First-principles data

compound	space group	system	functional	remark	result
BiInS6Sb2	Cm, no. 8	pressurized to 2 GPa	r²SCAN+D3(BJ)	-	longest distance from S to its first shell of neighbours 3.093 Å; change in volume -5.128 %
CsMgAgS2	Cmme	-	hybrid DFT (HSE06)	-	longest distance from S to its first shell of neighbours 2.471 Å
Al2S3	C2/m	-3% biaxial strain in the (001) plane	r²SCAN+D3(BJ)	-	longest distance from S to its first shell of neighbours 2.295 Å; strain normal to the (001) plane 1.594 %
SnPtS2TeSe	C2/m	-1.2% uniaxial strain along [010]	r²SCAN+D3(BJ)	-	longest distance from S to its first shell of neighbours 2.610 Å; mean transverse strain 0.535 %
Ba4S2SeTe	Pmmm, no. 47	+0.5% strain applied along the [001] axis	DFT (r2SCAN)	-	longest distance from S to its first shell of neighbours 3.358 Å; mean transverse strain -0.143 %
Hg4Se3S	Amm2	at 3 GPa	DFT (r2SCAN)	-	longest distance from S to its first shell of neighbours 2.598 Å; change in volume -5.743 %
SSeSi	Ima2, no. 46	-	HSE06+D3	-	longest distance from S to its first shell of neighbours 2.132 Å
Cu3PS4	Pmn2_1, no. 31	-1% (010) biaxial strain	DFT (r2SCAN)	-	longest distance from S to its first shell of neighbours 2.306 Å; strain normal to the (010) plane 0.890 %
Mg5SSe4	Immm, no. 71	pressurized to 2 GPa	DFT (r2SCAN)	-	longest distance from S to its first shell of neighbours 2.682 Å; change in volume -2.688 %
orthorhombic SiS2	Ibam	-1.5% uniaxial strain along [010]	r²SCAN+D3(BJ)	-	longest distance from S to its first shell of neighbours 2.129 Å
ottemannite (Sn2S3)	Pnma	+0.5% uniaxial strain along [010]	hybrid DFT (HSE06)	-	longest distance from S to its first shell of neighbours 2.687 Å; mean transverse strain -0.287 %
CdMgS2	Pmn2_1, no. 31	+1.2% strain applied along the [001] axis	DFT (r2SCAN)	-	longest distance from S to its first shell of neighbours 2.550 Å; mean transverse strain -0.497 %
Cd3Zn3S2Te4	Cm	+1.5% biaxial strain in the (001) plane	hybrid DFT (HSE06)	-	longest distance from S to its first shell of neighbours 2.684 Å; strain normal to the (001) plane -0.977 %
Pb6S5	C2/m, no. 12	+2% (001) biaxial strain	DFT (r2SCAN)	-	longest distance from S to its first shell of neighbours 3.014 Å; strain normal to the (001) plane -2.488 %
alpha-MgO4S	-	pressurized to 2.5 GPa	DFT (r2SCAN)	-	longest distance from S to its first shell of neighbours 1.494 Å; change in volume -3.072 %
InS	Pnnm, no. 58	-1% (100) biaxial strain	DFT (r2SCAN)	-	longest distance from S to its first shell of neighbours 2.549 Å; strain normal to the (100) plane 2.087 %
Cd3ZnTe3S	Pmm2	+1% uniaxial strain along [001]	hybrid DFT (HSE06)	-	longest distance from S to its first shell of neighbours 2.574 Å; mean transverse strain -0.383 %
SSn	Pnma, no. 62	-1.2% strain applied along the [001] axis	DFT (PBEsol)	-	longest distance from S to its first shell of neighbours 2.683 Å; mean transverse strain 0.388 %
Cd3S3TeZn	Pm, no. 6	+0.5% (010) biaxial strain	hybrid DFT (HSE06)	-	longest distance from S to its first shell of neighbours 2.578 Å; strain normal to the (010) plane -0.479 %
Ga3In3SSe5	Cm, no. 8	+1.5% (001) biaxial strain	r²SCAN+D3(BJ)	-	longest distance from S to its first shell of neighbours 2.402 Å; strain normal to the (001) plane -0.625 %
SbNS2Cl6	Immm	at 2 GPa	HSE06+D3	-	longest distance from S to its first shell of neighbours 1.473 Å; change in volume -12.83 %
Ge4S2SeTe	Cm, no. 8	pressurized to 1.5 GPa	DFT (PBEsol)	-	longest distance from S to its first shell of neighbours 2.566 Å; change in volume -2.927 %
BiSTe	C2/m, no. 12	+1.2% strain applied along the [010] axis	DFT (PBEsol)	doubtful	longest distance from S to its first shell of neighbours 2.990 Å
Sc4Se3SCl4	Fmm2	-2% biaxial strain in the (001) plane	r²SCAN+D3(BJ)	-	longest distance from S to its first shell of neighbours 2.580 Å; strain normal to the (001) plane 1.292 %
S2Te	C2, no. 5	pressurized to 3 GPa	r²SCAN+rVV10	-	longest distance from S to its first shell of neighbours 2.075 Å; change in volume -12.66 %
Na2Pb2S3	C2/m, no. 12	+0.75% strain applied along the [001] axis	DFT (r2SCAN)	-	longest distance from S to its first shell of neighbours 3.054 Å; mean transverse strain -0.177 %
FSY	Pnma, no. 62	-1% (001) biaxial strain	DFT (r2SCAN)	-	longest distance from S to its first shell of neighbours 3.049 Å; strain normal to the (001) plane 0.411 %
Pb3S2Se	C2/c, no. 15	-0.8% (001) biaxial strain	DFT (r2SCAN)	-	longest distance from S to its first shell of neighbours 3.035 Å; strain normal to the (001) plane 0.819 %
Ag2HgSSnTe3	Cm, no. 8	pressurized to 2 GPa	DFT (PBEsol)	-	longest distance from S to its first shell of neighbours 2.667 Å; change in volume -4.476 %
Cd2PbS3	Imm2, no. 44	+3% strain applied along the [001] axis	DFT (r2SCAN)	-	longest distance from S to its first shell of neighbours 2.807 Å; mean transverse strain -1.307 %
Hf2ZrS6	Cm	+1% uniaxial strain along [100]	DFT (r2SCAN)	-	longest distance from S to its first shell of neighbours 2.642 Å; mean transverse strain -0.461 %
PbSSeSn	P2/m, no. 10	+0.8% (010) biaxial strain	DFT (r2SCAN)	-	longest distance from S to its first shell of neighbours 3.058 Å; strain normal to the (010) plane -0.608 %